Calculated properties

We ran RPA@PBEsol on Cd2WNbN4 (P-6m2) (remark: doubtful: it includes the strain energy of another functional's geometry) and found that its formation energy is -0.16 eV/atom. We ran HSE06 on CaMgYTaO6 (F-43m) and found that its formation energy is -3.03 eV/atom. We ran HSE06 on Mg4SnSiO8 (P3m1) and found that its formation energy is -2.53 eV/atom. When Ti3MnFe2 (P4/mmm) is calculated with AM05 (remark: doubtful: it includes the strain energy of another functional's geometry), the formation energy is -0.42 eV/atom. When ScB2 (P6/mmm) is measured, the formation enthalpy is -307 kJ/mol, or -1.061 eV/atom (AlB2 type, solution calorimetry). When AlB2-type scandium diboride is calculated with HSE06 (remark: doubtful: it includes the strain energy of another functional's geometry), the formation energy is -0.91 eV/atom. We ran LDA on cubic perovskite cesium magnesium fluoride (remark: doubtful: it includes the strain energy of another functional's geometry) and found that its formation energy is -3.60 eV/atom. When CdGaSbSe (R3m) is calculated with PBEsol, the formation energy is -0.33 eV/atom. We ran LDA on Tl2LiCrH6 (P-3m1) (remark: doubtful: it includes the strain energy of another functional's geometry) and found that its formation energy is 0.00 eV/atom. When ordered K0.25Na0.75I (Cmmm) is calculated with r2SCAN-L, the formation energy is -1.59 eV/atom. When CrCo3Te4 (P-43m) is calculated with LDA (remark: doubtful: it includes the strain energy of another functional's geometry), the formation energy is -0.01 eV/atom. Experimentally, P2S3 (phase not stated) has a formation enthalpy of -19.2 kcal/mol (298 K). When P2S3 (diphosphorus trisulfide) (Pnma) is calculated with r2SCAN+D3(BJ) (remark: doubtful: it includes the strain energy of another functional's geometry), the formation energy is -0.09 eV/atom. When Mn6Ge2P (P-62m) (spins ferromagnetic) is calculated with r2SCAN (remark: doubtful: it relaxed to a cell whose proportions differ from the given one's by over 8%), the formation energy is -0.35 eV/atom. We ran LDA on MnCoNi2 (Pmmm) (remark: doubtful: it includes the strain energy of another functional's geometry) and found that its formation energy is 0.05 eV/atom. When ZrMoSi (Pnma) is calculated with LDA (remark: doubtful: it includes the strain energy of another functional's geometry), the formation energy is -0.75 eV/atom. When Mn2W3Sn (Cmmm) is calculated with PET-OMat-S (machine-learned potential), the formation energy is 0.26 eV/atom. When SnPt2SeS2 (C2/m) is calculated with vdW-DF2 (remark: doubtful: it includes the strain energy of another functional's geometry), the formation energy is -0.38 eV/atom. When ordered ZrS0.5Te1.5 (P-3m1) is calculated with PET-OMAD-S (machine-learned potential) (remark: doubtful: it includes the strain energy of another functional's geometry), the formation energy is -1.05 eV/atom. When Co6InGa3Al2 (Cm) is calculated with PBEsol, the formation energy is -0.33 eV/atom. When Mn2Co4SiGe (P4/mmm) is calculated with MACE-MPA-0 (machine-learned potential), the formation energy is -0.35 eV/atom. When ScBiGa2O6 (P-3) is calculated with r2SCAN, the formation energy is -2.31 eV/atom. When MgLaAu2Zn2 (C2/m) is calculated with r2SCAN, the formation energy is -0.61 eV/atom. We ran r2SCAN on Cu4Ag5 (I4/mmm) and found that its formation energy is 0.11 eV/atom. We ran SevenNet-l3i5+D3(BJ) (machine-learned potential) on MgCdBe2Se4 (P3m1) and found that its formation energy is -0.73 eV/atom. We ran r2SCAN on CaInI3 (R3m) and found that its formation energy is -1.40 eV/atom.